Within hybrid DFT (HSE06), an Ir substitutional on Zr (Ir_Zr) in baddeleyite (ZrO2) (charge +3, spin 2, about C1 symmetry, nucleus: O with 1 Ir at 1.94 Å and 3 Zr at 2.31 to 2.76 Å, 1.94 Å from the atom with the most spin) is found to have a PAW-sphere p spin population of the atom of 0.234 electrons.